Computed values

Mg-doped zinc-blende ZnS (8.33% of cations replaced), 0 GPa, Zn$_{44}$Mg$_4$S$_{48}$ quasirandom supercell, single configuration by PBEsol (remark: not checked against measurements) => unit-cell dimension a 5.381 angstrom
layered hexagonal (held flat) GaN with Mg on 16.7% of the cation sites and Hf on 16.7% of the cation sites, clamped to the wurtzite phase's (0001) plane at -2% biaxial strain, one quasi-random Ga32Mg8Hf8N48 cell by r2SCAN (remark: not checked against measurements) => unit-cell dimension a 3.219 angstrom, unit-cell parameter c 5.189 angstrom